compound  symmetry  case  functional  remark  result
trigonal PtSSe  No. 164  neutral Se on the S site (Se_S), calculated in a cell of 24 atoms  r2SCAN+D3(BJ)  -  average outward displacement of the defect's nearest neighbors 0.036 Å; maximum change in position of a host atom 0.089 Å
HfTi4C5  R-3m  neutral Ti vacancy (site 2 of 2), 40-atom cell  DFT (r2SCAN)  -  average outward displacement of the defect's nearest neighbors 0.067 Å; maximum change in position of a host atom 0.068 Å
hexagonal Ge3Hf3Zr2  No. 193  In-on-Ge substitution (In_Ge), on 1 of 12 sublattice sites  hybrid DFT (HSE06)  -  energy of substitution 1.70 eV
orthorhombic ordered Hf0.5Zr0.375Ti0.125(010) slab  No. 31  12.6-Å-thick slab  MVS  -  workfunction 3.13 eV
Sr2Ir4ZnSn3  P-4m2  -  DFT (r2SCAN)  -  lattice constant a 4.429 Å; c lattice constant 10.91 Å
tetragonal Cl4K2O2Os(101) slab  No. 139  10.8-Å-thick slab  DFT (r2SCAN)  -  E_vac − E_CBM 4.36 eV
trigonal ordered Mg0.5Cd0.25Hg0.25Te(11-20) slab  No. 156  6.9-Å-thick slab  SOGGA  doubtful: it includes the strain energy of another functional's geometry  surface energy γ 0.28 J/m^2
PdNi3  P4/mmm  (110) surface, 5.5 Å film  DFT (r2SCAN)  -  calculated energy gap 0.00 eV
Ta3MoZn8  P3m1  -  r2SCAN+SOC  -  density of states N(E) averaged over approximately E_F ± 0.4 eV 0.348 states/eV per atom
tetragonal As2FeRhSr  No. 119  -  DFT (PBEsol)  -  bulk modulus K 86 GPa
tetragonal Nb4RuV(101) slab  No. 123  9.0-Å-thick slab  r2SCAN+SOC  -  surface energy γ 2.71 J/m^2
cubic ordered Cs0.5Rb0.5NbN2  No. 216  -  hybrid DFT (HSE06)  -  calculated energy gap 2.59 eV
Mo2Ti3Zn  -  film with its surfaces parallel to the (101) planes, roughly 9 Å in thickness, a {310} face of the cubic parent, outermost titanium substituted with vanadium  vdW-DF-cx  -  density of states N(E) averaged over approximately E_F ± 0.2 eV 1.067 states/eV per atom
Ta2Si  I4/mcm  Rh substituting for Si, 1 in 8  r2SCAN+SOC  -  density of states N(E) averaged over approximately E_F ± 0.4 eV 0.526 states/eV per atom
tetragonal HfO4W(100) slab  No. 129  3.5-Å-thick slab  PET-OMat-S (machine-learned potential)  doubtful: the cells may differ in a second way, such as a distortion that only some of them made, so their differences needn't come from the stated change  surface energy γ 1.14 J/m^2
Ni5Rh4  -  film with its surfaces parallel to the (100) planes, roughly 8 Å in thickness, a {110} face of the cubic parent, outermost nickel substituted with iron  DFT (r2SCAN)  -  magnetic moment per atom 1.25 μ_B/atom